{"compound": "Mn3 Nb2 Pt1", "space_group": "R-3m, #166", "system": "Pd-for-Pt substitution (Pd_Pt), site fraction 1/4", "method": "HSE06", "remark": "doubtful: the cell isn't fully relaxed", "substitution energy [eV]": 0.92}
{"compound": "Ba2 Bi1 O6 Sc1", "space_group": "Fm-3m, #225", "system": "Hf-for-Bi substitution (Hf_Bi), site fraction 1/4", "method": "MS1", "remark": "doubtful: it includes the strain energy of another functional's geometry", "substitution energy [eV]": -6.83}
{"compound": "Cu2ZnGeTe4", "space_group": "I-42m", "system": "As substituting for Zn, 1 in 4", "method": "PBEsol", "substitution energy [eV]": 1.77}
{"compound": "Sb1 Sr4 Te3", "space_group": "Pm-3m, #221", "system": "Pb-for-Sb substitution (Pb_Sb), site fraction 1/4", "method": "AM05", "remark": "doubtful: it includes the strain energy of another functional's geometry", "substitution energy [eV]": 1.03}
{"compound": "mitrofanovite Pt3Te4", "system": "Se-for-Te substitution (Se_Te) (site 2 of 2), site fraction 1/16", "method": "r2SCAN+D3(BJ)", "substitution energy [eV]": 0.11}
{"compound": "Ga6NP2As3", "space_group": "Pm", "system": "Zn substituting for Ga (site 6 of 6), 1 in 12", "method": "LDA", "substitution energy [eV]": 0.72}
{"compound": "Na4MgSi2Se6", "space_group": "C2", "system": "P substituting for Si, 1 in 4", "method": "r²SCAN", "substitution energy [eV]": 2.05}
{"compound": "BaCa2Mg2Sn2", "space_group": "R-3m", "system": "Pb substituting for Mg, 1 in 8", "method": "HSE06", "substitution energy [eV]": 0.39}
{"compound": "Cu1 P1 Si1 Zr1", "space_group": "P4/nmm, #129", "system": "Fe-for-Cu substitution (Fe_Cu), site fraction 1/8", "method": "r²SCAN", "remark": "doubtful", "substitution energy [eV]": 0.21}
{"compound": "N6 Nb3 Ta1 Zr2", "space_group": "Pm, #6", "system": "C-for-N substitution (C_N) (next to 3 Nb and 3 Zr), site fraction 1/12", "method": "HSE06", "substitution energy [eV]": 1.44}
{"compound": "Mg1 O4 Rh1 Zn1", "space_group": "Imma, #74", "system": "Al-for-Zn substitution (Al_Zn), site fraction 1/4", "method": "MACE-MPA-0 (machine-learned potential)", "substitution energy [eV]": -4.17}
{"compound": "cubic Y2O3", "system": "Ru-for-Y substitution (Ru_Y) (site 1 of 2), site fraction 1/16", "method": "HSE06", "remark": "doubtful: it includes the strain energy of another functional's geometry", "substitution energy [eV]": 7.88}